Calculated properties

At the PBE level, H substituting for O in Cu2OSe (space group P-4m2) (under -1.6% of biaxial strain in the (001) plane (on the ordered crystal's own axes), 25% H) shows a N(E) within ~0.4 eV of E$_{F}$ of 0.423 states/eV per atom. At the PBE level, TiMoN2 (space group P-6m2) shows a N(E) within ~0.4 eV of E$_{F}$ of 0.504 states/eV per atom. According to r2SCAN, an iron substitutional on cobalt (Fe$_\text{Co}$) in CoNi$_{3}$O$_{4}$ (space group Cmmm) (1 in every 4 substituted) has a N(E) within ~0.4 eV of E$_{F}$ of 0.150 states/eV per atom, a spin polarisation near the Fermi level of -98.51 %, a net spin magnetisation per cell of 37 Bohr magnetons and a largest single-site spin moment (m$_{max}$) of 3.646 Bohr magnetons. According to rSCAN, RuCuAl$_{2}$ (space group P4/mmm) has a N(E) within ~0.4 eV of E$_{F}$ of 0.357 states/eV per atom. At the optB88-vdW level, a bromine substitutional on tellurium (Br$_\text{Te}$) in Bi$_{4}$TeSe (space group P$\bar{3}$m1) (16.7% Br substitution) (remark: doubtful) shows a N(E) within ~0.4 eV of E$_{F}$ of 0.421 states/eV per atom. At the LDA level, Hf$_{6}$FeGa$_{2}$ (space group P$\bar{6}$2m) shows a N(E) within ~0.4 eV of E$_{F}$ of 0.998 states/eV per atom. At the PBE level, a neutral hafnium vacancy (V$_\text{Hf}$) (next to 1 C and 1 N) in Hf$_{6}$Al$_{2}$CN (space group C2/m) (supercell size: 30 atoms) shows a N(E) within ~0.4 eV of E$_{F}$ of 0.590 states/eV per atom. At the LDA level, Ti2GaAs3 (space group P-6m2) shows a N(E) within ~0.4 eV of E$_{F}$ of 0.618 states/eV per atom. At the PBE level, a neutral lattice vacancy (Vac$_\text{V}$) in body-centered cubic V (supercell size: 32 atoms) shows a N(E) within ~0.4 eV of E$_{F}$ of 1.534 states/eV per atom. According to LDA, VNbC$_{2}$ (space group P$\bar{6}$m2) has a N(E) within ~0.4 eV of E$_{F}$ of 0.822 states/eV per atom and a largest single-site spin moment (m$_{max}$) of 0.001 Bohr magnetons. At the GFN1-xTB (tight binding) level, an antimony substitutional on germanium (Sb$_\text{Ge}$) in GeSi$_{4}$C (space group P3m1) (1 in every 4 substituted) shows a N(E) within ~0.4 eV of E$_{F}$ of 0.205 states/eV per atom. At the PBEsol level, a molybdenum substitutional on tantalum (Mo$_\text{Ta}$) in TaNbCo$_{6}$ (space group P4/mmm) (1 in every 4 substituted) shows a N(E) within ~0.4 eV of E$_{F}$ of 1.021 states/eV per atom.